Simulation summary

We ran r2SCAN on a Ga atom (with a share of the trapped electrons; neighbours O at 1.87, 1.87 and 1.94 Å; nearest metal Ga at 2.39 Å; 1.63 Å from the defect) at an O vacancy with one H 2.2 Å away (charge -1; as H on metal; the missing O was bonded to 2 Ga and 1 Zn; the metals nearest to the vacant site are Ga at 1.6 Å, Ga at 1.7 Å, Zn at 2.4 Å, Ga at 3.0 Å and Ga at 3.1 Å) in amorphous gallium zinc oxide with an atomic Ga:Zn ratio of 5:1 (remark: not checked against measurements; a learned potential made the glass; metals trap two of the electrons; without the cell's charged background, about 0.2 eV higher per unit of positive charge; with the core hole its sign may differ) and found that its initial-state Ga 1s binding energy relative to the average for gallium in the defect-free film is 0.10 eV and its Ga 1s BE shift (initial state only, same atom, defective minus pristine) is -0.04 eV.

When a Ga atom (bonded to 5 O; 3.67 Å from the defect) at an O vacancy (charge +2; the missing O was bonded to 3 Ga; nearest metals Ga at 1.4 Å, Ga at 2.0 Å, Ga at 2.3 Å, Ga at 2.7 Å and Ga at 3.3 Å) in non-crystalline Ga<sub>2</sub>O<sub>3</sub> is calculated with r2SCAN (remark: not checked against measurements; a learned potential made the glass; without the cell's charged background, about 0.2 eV higher per unit of positive charge; with the core hole its sign may differ), the initial-state Ga 1s binding energy relative to the average for gallium in the defect-free film is -0.19 eV and the Ga 1s BE shift (initial state only, same atom, defective minus pristine) is -0.07 eV.

We ran r2SCAN on a Ga atom (bonded to 4 O; 2.47 Å from the defect) at interstitial H (charge -1; as H on metal; nearest metals Ga at 1.6 Å, Ga at 1.6 Å, Ga at 2.5 Å, Ga at 3.1 Å and Ga at 3.3 Å) in amorphous oxide with a metal composition of In:Ga:Zn = 1:4:1 (remark: not checked against measurements; a learned potential made the glass; usually not the lowest form at this charge; includes a lasting rearrangement of the glass; without the cell's charged background, about 0.2 eV higher per unit of positive charge; with the core hole its sign may differ) and found that its initial-state Ga 1s binding energy relative to the average for gallium in the defect-free film is -0.06 eV and its Ga 1s BE shift (initial state only, same atom, defective minus pristine) is -0.03 eV.

When a Ga atom (bonded to 5 O; 3.53 Å from the defect) at interstitial H (charge +1; as a hydroxyl; nearest metals Ga at 2.5 Å, In at 2.6 Å, Ga at 2.7 Å, Ga at 2.8 Å and In at 3.2 Å) in amorphous indium gallium oxide with an atomic In:Ga ratio of 1:2 is calculated with r2SCAN (remark: not checked against measurements; a learned potential made the glass; without the cell's charged background, about 0.2 eV higher per unit of positive charge; with the core hole its sign may differ), the initial-state Ga 1s binding energy relative to the average for gallium in the defect-free film is 0.22 eV and the Ga 1s BE shift (initial state only, same atom, defective minus pristine) is 0.13 eV.

When a Ga atom (neighbours O at 1.80, 1.84, 1.84 and 1.85 Å; nearest metal Ga at 2.90 Å; 2.68 Å from the defect) at an O vacancy (charge +2; the missing O was bonded to 3 Ga; nearest metals Ga at 2.1 Å, Ga at 2.3 Å, Ga at 2.7 Å, Ga at 2.7 Å and Ga at 3.8 Å) in amorphous indium gallium oxide with an atomic In:Ga ratio of 1:5 is calculated with r2SCAN (remark: not checked against measurements; a learned potential made the glass; without the cell's charged background, about 0.2 eV higher per unit of positive charge; with the core hole its sign may differ), the initial-state Ga 1s binding energy relative to the average for gallium in the defect-free film is 0.36 eV and the Ga 1s BE shift (initial state only, same atom, defective minus pristine) is 0.78 eV.

When a Ga atom (bonded to 4 O; 2.77 Å from the defect) at interstitial H (charge -1; as a hydroxyl; nearest metals Ga at 2.4 Å, Ga at 2.5 Å, In at 2.6 Å, Ga at 2.8 Å and In at 3.2 Å) in amorphous oxide with a metal composition of In:Ga:Zn = 2:3:1 is calculated with r2SCAN (remark: not checked against measurements; a learned potential made the glass; the structure isn't a minimum in HSE06; metals trap two of the electrons, and in HSE06 such forms are almost never as stable as charge +1; without the cell's charged background, about 0.2 eV higher per unit of positive charge; with the core hole its sign may differ), the initial-state Ga 1s binding energy relative to the average for gallium in the defect-free film is -0.55 eV and the Ga 1s BE shift (initial state only, same atom, defective minus pristine) is -0.53 eV.